Computed values

Calculations on an O atom (bonded to 2 Ga and 2 Zn; 3.15 Å from the defect) at an O vacancy (charge 0; the missing O was bonded to 2 In, 1 Ga and 1 Zn; nearest metals Ga at 1.5 Å, Zn at 1.8 Å, In at 2.0 Å, In at 2.5 Å and Zn at 3.3 Å) in a-InGaZnO$_{4}$ (cooling rate 3 K/ps) with DFT (r2SCAN) (remark: such values missed their lab check; a learned potential made the glass) yield a quadrupole coupling C_Q of ¹⁷O of 3.08 MHz and a field-gradient asymmetry η of 0.70.